{"formula": "ferroelectric orthorhombic hafnium oxide", "case": "Ta-H pair (Ta_Hf–Hᵢ), charge -3, spin 1/2, about C1 symmetry, nucleus: Hf with 7 O at 2.06 to 2.19 Å, 3.48 Å from the atom with the most spin", "xc": "r2SCAN on HSE06 geometries", "remark": "the electron may be partly the host's own", "Voronoi atomic spin population ρ [electrons]": 0.008}
{"formula": "4H-silicon carbide", "case": "Ga-F pair (Ga_Si–Fᵢ), 4H polytype, charge -1, spin 1/2, on the hexagonal site of Si, about C1 symmetry, nucleus: Si with 1 F at 1.79 Å and 4 C at 1.89 to 1.94 Å, 1.89 Å from the atom with the most spin", "xc": "r2SCAN on HSE06 geometries", "remark": "this charge is never the stable one", "Voronoi atomic spin population ρ [electrons]": -0.009}